First-principles data

When the (11-20) face of TiW6 (space group R-3) (11.8 Å film) is calculated with DFT (r2SCAN), the density of states within about 0.2 eV of the Fermi level is 0.698 states/eV per atom. We ran PET-OMAD-S (machine-learned potential) on Cu6La2Sr (space group P6/mmm) (remark: doubtful: it relaxed to a cell whose proportions differ from the given one's by over 8%) and found that its elastic constant C44 is 18.03 GPa, its Poisson's ratio (Hill average) is 0.364, its longitudinal speed of sound in a polycrystal is 3.473 km/s, its transverse speed of sound in a polycrystal is 1.604 km/s and its elastic Debye temperature is 198.5 K. We ran hybrid DFT (HSE06) on the (001) face of Mo2Nb2Si10Ta (space group Fmmm) (11.4 Å film) (remark: doubtful: it includes the strain energy of another functional's geometry) and found that its surface energy is 2.19 J/m2. When an In dopant on an Ag site in AgAl2Cu8Pt (space group P1) (1 in 4) is calculated with DFT (r2SCAN), the lattice constant a is 3.666 Å, the lattice constant b is 3.763 Å, the lattice constant c is 11.41 Å, the mean distance from the doped site to its 12 nearest neighbours is 2.717 Å and the change in volume per atom is 0.761 %. We ran AM05 on the (11-20) face of CuLuO2 (space group R-3m) (3.4 Å film) and found that its electron affinity is 2.44 eV. We ran SevenNet-l3i5 (machine-learned potential) on Mg2Se4TeZn3 (space group R3m) and found that its volume is 26.2 Å³/atom. We ran hybrid DFT (HSE06) on a Se dopant on an As site in As2La2O2PdZn (space group P-4m2) (1 in 8) and found that its substitution energy is -1.22 eV. When the (010) surface of InSbTe4 (space group C2/m) (8.6 Å film) is calculated with DFT (r2SCAN), the density of states within about 0.2 eV of the Fermi level is 0.435 states/eV per atom.